ordered Al<sub>0.5</sub>Ga<sub>0.5</sub>P<sub>0.75</sub>As<sub>0.25</sub> (space group Amm2, no. 38)
functional: GW (G0W0 from PBE)
theoretical band-gap energy: 2.0 eV